Calculated properties

* Mo5NiIr4 (space group P4/mmm, no. 123): r2SCAN ρλ along the worst axis 18.0 ×10⁻¹⁶ Ω m², transport spin polarization Pt 6 %
* Ba2Mg3Ga (space group R-3m, no. 166): r2SCAN barium 5d density of states at the Fermi energy per eV per barium atom 1.23, gallium 4s density of states at the Fermi energy per eV per gallium atom 0.034, gallium 4p density of states at the Fermi energy per eV per gallium atom 0.67